Computed values

Within HSE12s, the (100) intermetallic ScZr₂Ni₂ surface in #127 (3.6 Å thick film) is found to have a near-Fermi-level density of states (DOS, window half-width ≈ 0.2 eV) of 0.885 states/eV per atom.

Within vdW-DF-C09, a (10-10) film of Sc3RuPt2 (about 12 Å thick ({211} on the underlying cubic axes), with Pd for the outermost Pt) is found to have a near-Fermi-level density of states (DOS, window half-width ≈ 0.2 eV) of 0.519 states/eV per atom.

Within DFT (LDA), the (110) intermetallic PuIn surface in #123 (6.6 Å thick film) is found to have a near-Fermi-level density of states (DOS, window half-width ≈ 0.2 eV) of 3.644 states/eV per atom, a spin polarisation near the Fermi level of 84.06 % and a maximum site-projected spin moment of 5.066 μ_B.

the (001) intermetallic CoNi₂Al₂ surface in #139 (21.5 Å thick film) was studied in DFT (r2SCAN), where its near-Fermi-level density of states (DOS, window half-width ≈ 0.2 eV) equals 0.558 states/eV per atom.

intermetallic PtNiAgAl₃ in #156 was studied in hybrid DFT (HSE06) (remark: doubtful), where its near-Fermi-level density of states (DOS, window half-width ≈ 0.2 eV) equals 0.310 states/eV per atom.

the (100) intermetallic MgY₄In₃ surface in #139 (5.2 Å thick film) was studied in N12, where its near-Fermi-level density of states (DOS, window half-width ≈ 0.2 eV) equals 1.462 states/eV per atom.

Within DFT (PBEsol), the (100) surface of Co3Ni in I4/mmm (5.2 Å film) is found to have a near-Fermi-level density of states (DOS, window half-width ≈ 0.2 eV) of 1.448 states/eV per atom, a spin polarisation near the Fermi level of -78.68 % and a maximum site-projected spin moment of 1.871 μ_B.

Within DFT (PBEsol), the (100) surface of NbPt3 in Pmmn (6.8 Å film) is found to have a near-Fermi-level density of states (DOS, window half-width ≈ 0.2 eV) of 0.483 states/eV per atom.

intermetallic Fe₄CoGa₂ in #166 was studied in hybrid DFT (HSE06), where its near-Fermi-level density of states (DOS, window half-width ≈ 0.2 eV) equals 0.332 states/eV per atom, its spin polarisation near the Fermi level equals -31.99 % and its maximum site-projected spin moment equals 2.893 μ_B.

Within hybrid DFT (HSE06), a slab model of the (110) surface of intermetallic OsAl (around 11 angstroms thick, outermost osmium swapped out for iridium) is found to have a near-Fermi-level density of states (DOS, window half-width ≈ 0.2 eV) of 0.470 states/eV per atom.

Within DFT (r2SCAN), a (001) slab of dihafnium nitride (Hf₂N) in #58 (9.6 Å thick film) is found to have a near-Fermi-level density of states (DOS, window half-width ≈ 0.2 eV) of 0.592 states/eV per atom.

Within DFT (PBEsol), the (100) Ni2 P1 Si1 Y1 surface in #107 (5.8 Å thick film) is found to have a near-Fermi-level density of states (DOS, window half-width ≈ 0.2 eV) of 0.586 states/eV per atom.

Within DFT (LDA), the (10-10) intermetallic Mg₂Ga surface in #189 (13.4 Å thick film) is found to have a near-Fermi-level density of states (DOS, window half-width ≈ 0.2 eV) of 0.339 states/eV per atom.

Within hybrid DFT (HSE06), the (001) surface of LaZrCu in Cmcm (9.9 Å film) is found to have a near-Fermi-level density of states (DOS, window half-width ≈ 0.2 eV) of 0.835 states/eV per atom.

Within WC, the (110) intermetallic Au₃In₃Sn₂ surface in #25 (7.1 Å thick film) is found to have a near-Fermi-level density of states (DOS, window half-width ≈ 0.2 eV) of 0.484 states/eV per atom.

A (100) slab of BaWFeP₂ (barium tungsten iron phosphide) in #119 (3.8 Å thick film) was studied in DFT (LDA), where its near-Fermi-level density of states (DOS, window half-width ≈ 0.2 eV) equals 0.791 states/eV per atom, its spin polarisation near the Fermi level equals -5.14 % and its maximum site-projected spin moment equals 1.842 μ_B.

Within DFT (LDA), the (001) surface of marcasite-type NiSe2 in Pnnm (3.6 Å film) is found to have a near-Fermi-level density of states (DOS, window half-width ≈ 0.2 eV) of 0.270 states/eV per atom.

the (110) intermetallic Sc₃PdNi₂ surface in #123 (4.5 Å thick film) was studied in DFT (PBEsol), where its near-Fermi-level density of states (DOS, window half-width ≈ 0.2 eV) equals 0.772 states/eV per atom.

intermetallic AgZn₂Ga in #123 was studied in hybrid DFT (HSE06), where its near-Fermi-level density of states (DOS, window half-width ≈ 0.2 eV) equals 0.224 states/eV per atom.

the (10-10) intermetallic TiTaAl surface in #194 (15.8 Å thick film) was studied in DFT (LDA), where its near-Fermi-level density of states (DOS, window half-width ≈ 0.2 eV) equals 0.701 states/eV per atom.

intermetallic MnNiCu₂ in #139 was studied in DFT (PBEsol), where its near-Fermi-level density of states (DOS, window half-width ≈ 0.2 eV) equals 0.460 states/eV per atom, its average electron speed at the Fermi level equals 4.886 10⁵ m/s, its spin polarisation near the Fermi level equals -4.25 %, its isotropic shear modulus μ (Hill approximation) equals 68.53 GPa, its Young's modulus (Voigt–Reuss–Hill average) equals 181.4 GPa and its C11 equals 216.2 GPa.

the (111) L12 ytterbium trialuminide surface (9.7 Å thick film) was studied in DFT (r2SCAN) (remark: doubtful), where its near-Fermi-level density of states (DOS, window half-width ≈ 0.2 eV) equals 0.922 states/eV per atom.

BaPt₄Si₄ (barium platinum silicide) in #87 was studied in DFT (PBEsol), where its near-Fermi-level density of states (DOS, window half-width ≈ 0.2 eV) equals 0.286 states/eV per atom, its isotropic shear modulus μ (Hill approximation) equals 50.72 GPa, its Young's modulus (Voigt–Reuss–Hill average) equals 135.5 GPa, its C11 equals 189.7 GPa, its C12 equals 110.9 GPa and its C13 equals 86.00 GPa.

the (100) intermetallic Y₂ZnSn surface in #11 (11.2 Å thick film) was studied in DFT (LDA), where its near-Fermi-level density of states (DOS, window half-width ≈ 0.2 eV) equals 1.180 states/eV per atom.